DFT results

We ran r2SCAN on r2SCAN+rVV10 geometries on a C atom (in C4H11O3Si; bonded to 3 H and C; one of 2 alike) of the adsorbed product of the step O-Si(OEt)3* + H2O → O-Si(OH)(OEt)2* + EtOH (earlier: Si(OEt)4 binds at O-H and loses OEt as EtOH) on amorphous SiO2 with 4.1 OH per nm² (coverage 0.69 per nm²) (remark: one small patch, and a learned potential made the glass; the surface is metastable, as it has a lower form; the product may have lower forms) and found that its ground-state Bader charge of C is 0.06 e, its atoms-in-molecules (AIM) charge on C with the core vacancy present and its charge counted is -1.12 e and its adsorbate Bader electron gain in the core-hole state (overstates charge transfer) is 0.04. We ran r2SCAN on r2SCAN+rVV10 geometries on a C atom (in C6H14NSi; bonded to H, N and 2 C; one of 2 alike) of reacted SiH3(NiPr2) (split into C6H14NSi (on O and Ru) and 3 × H (on Ru)) on Ru(0001) surface with a 1/4 ML p(2×2) oxygen adlayer in hcp hollow sites (coverage 0.99 × 10¹⁴ cm⁻²) (remark: other products may be lower) and found that its ground-state Bader charge of C is 0.41 e and its full span of initial-state C 1s XPS shifts within the set of like atoms (highest − lowest) is 0.23 eV. When a C atom (in C3H7Si; bonded to 2 H, C and Si) of reacted Si(nPr)Cl3 (split into C3H7Si (on Mo) and 3 × Cl (on Mo)) on bare Mo(110) (coverage 0.89 per nm²) is calculated with r2SCAN on r2SCAN+rVV10 geometries (remark: other products may be lower), the ground-state Bader charge of C is -0.72 e, the atoms-in-molecules (AIM) charge on C with the core vacancy present and its charge counted is -1.34 e and the adsorbate Bader electron gain in the core-hole state (overstates charge transfer) is 0.85. We ran r2SCAN on r2SCAN+rVV10 geometries on a C atom (in C5H3F6O2; bonded to 2 C and O) of reacted hexafluoroacetylacetone (enol) (turned into C5H3F6O2 (with H from the slab, on Si)) on H-capped Si(111) with H bonded 1:1 to the top-layer Si atoms (coverage 0.87 × 10¹⁴ cm⁻²) (remark: other products may be lower) and found that its ground-state Bader charge of C is 0.41 e, its atoms-in-molecules (AIM) charge on C with the core vacancy present and its charge counted is -0.54 e and its adsorbate Bader electron gain in the core-hole state (overstates charge transfer) is 0.12.